GGA-PBE run on Co2Al3 (100) in C2/m, monoclinic, 11.1 Å film finished: electron work function = 4.06 eV
PET-OMat-S (machine-learned potential) run on Bi2MnFeO6 in R3, rhombohedral finished: volume per atom = 12.9 Å³ per atom
DFT-LDA run on TiVMn2B2 in Fmm2, orthorhombic finished: average DOS within approximately ±0.4 eV of the Fermi level = 0.856 states/eV per atom, DOS spin polarization near EF = 4.38 %, max. atomic spin moment ms = 0.432 μ_B
GGA-PBE run on Ga3PSb2 (100) in I-4m2, tetragonal, 4.2 Å film finished: E_vac − E_VBM = 4.70 eV
GGA-PBE run on RuCoZnGe (110) in F-43m, cubic, 4.1 Å film finished: electron work function = 4.39 eV
HSE run on Sb6SeTe8 in P1, neutral Te vacancy (site 2 of 8), 30-atom cell finished: theoretical largest eigenvalue gap in the neighborhood of the Fermi level = 0.542 eV, theoretical ε(lowest unoccupied) − ε(highest occupied) = 0.542 eV
GGA-PBEsol run on ordered Hf0.5Zr0.5S2 in P21/m, monoclinic finished: theoretical E_gap = 0.83 eV
HSE run on CaCd2As2 in P-3m1, (11-20) surface, 6.6 Å film finished: electron affinity (EA) = 3.82 eV